Compound & Space group & Case & Functional & Remark & Result \\
\hline
rhenium silicide Re$_{4}$Si$_{7}$ & Cm & - & HSE06+SOC & - & undoped electrical conductivity over relaxation time at 300 K 0.012 ×10¹⁸ per Ω m s; undoped electrical conductivity over relaxation time at 600 K 0.42 ×10¹⁸ per Ω m s; undoped electrical conductivity over relaxation time at 900 K 1.8 ×10¹⁸ per Ω m s \\
barium copper tungsten oxide Ba$_{2}$CuWO$_{6}$ & I4/mmm & at 600 K & r2SCAN meta-GGA & - & median heat-carrier MFP 7.4 nm; thermal-conductivity-weighted median phonon group velocity 2.6 km s⁻¹; median lifetime of the phonons responsible for heat conduction 2.9 ps \\
Li$_{2}$(BF$_{4}$)F & I4$_{1}$/amd & holes & r2SCAN+SOC & The holes are so heavy that they may hop rather than move in bands, which the calculation assumes & Seebeck coefficient S at T = 600 K and doping concentration 1e+18 cm⁻³ 918 μV K⁻¹; Seebeck coefficient S at T = 600 K and doping concentration 1e+19 cm⁻³ 720 μV K⁻¹; Seebeck coefficient S at T = 600 K and doping concentration 1e+20 cm⁻³ 521 μV K⁻¹; Seebeck coefficient S at T = 600 K and doping concentration 1e+21 cm⁻³ 322 μV K⁻¹ \\
cesium gallium sulfide CsGa$_{3}$S$_{5}$ & P2$_{1}$/c & at 600 K & r2SCAN+rVV10 & - & median heat-carrier MFP 12 nm; thermal-conductivity-weighted median phonon group velocity 1.7 km s⁻¹; median lifetime of the phonons responsible for heat conduction 6.9 ps \\